Calculated properties

Within r2SCAN+rVV10, tetragonal (P42/nmc) Hf0.5Zr0.5O2 doped with Al on 6.25% of the cation sites, with compensating vacancies on 1.56% and uncompensated vacancies on 3.12% of the O sites (0 GPa, Hf15Zr15Al2O61 quasirandom supercell, single configuration) (remark: not checked against measurements; the cell is held, and may deform if free) is found to have a tr(ε_∞)/3 of 5.18.